formula, space group, functional, surface energy [J m-2]
SrCaAl4O8 (3 1 0), "Imm2, #44", r²SCAN, 1.52
cubic CaSiO3 perovskite (2 1 0), -, r²SCAN, 1.03